First-principles data

## Ca3 Fe1 O8 Ru1 in R3m, on the lattice of Ba3FeRuO8
r2SCAN results
remark: doubtful
spin polarization ratio near the Fermi energy: 61.29 %

## Ba1 O6 Os1 Pt1 in P3̄1c
r2SCAN results
spin polarization ratio near the Fermi energy: 97.51 %
maximum spin magnetic moment on a single atom: 1.463 Bohr magnetons

## Co4 Fe1 V3 in I4/mmm, at 2.5 GPa
PBEsol results
remark: doubtful
spin polarization ratio near the Fermi energy: -3.78 %

## cubic Laves phase PuAl₂
LDA results
remark: not the ground state
spin polarization ratio near the Fermi energy: 74.68 %
maximum spin magnetic moment on a single atom: 4.949 Bohr magnetons

## Co3 Ni1 Pd2 Pt2 in I4̄m2
r2SCAN results
spin polarization ratio near the Fermi energy: -69.54 %
maximum spin magnetic moment on a single atom: 2.251 Bohr magnetons

## Cl5 Cs2 Rh1 in P4/mmm
r2SCAN results
remark: doubtful
spin polarization ratio near the Fermi energy: -43.45 %

## La1 N4 Sm3 in Pm3̄m, -2.4% uniaxial strain along [110]
PBEsol results
spin polarization ratio near the Fermi energy: 98.73 %
maximum spin magnetic moment on a single atom: 5.074 Bohr magnetons
energy difference ΔE with respect to the unstrained lattice: 5.723 meV per atom
uniaxial normal stress (compression negative): -4.742 GPa

## pyrochlore Y₂V₂O₇, at 4.5 GPa
r2SCAN results
spin polarization ratio near the Fermi energy: 99.91 %
maximum spin magnetic moment on a single atom: 1.009 Bohr magnetons